compound; system; theory; remark; binding energy E_b of the fluorine 1s level with respect to the vacuum level of the surface without adsorbates (calibrated to one measured line) [eV]
hydroxyl-terminated wurtzite ZnO(0001) with bridging OH at a surface density of 5.6 nm⁻²; "F atom (bonded to Mo; accepting an H bond from O; one of 5 alike) of intact adsorbed MoF6, θ = 0.92 nm⁻²"; HSE06 ΔSCF on r2SCAN+rVV10 geometries; "its lab check passed, but had no case like this; the slab has an unscreened polarization field; partly dissociated, with a bond stretched by over 18%; the slab's own field lowers the top's lines by roughly 0.2 eV against the substrate's; a bond of the surface opens"; 687.69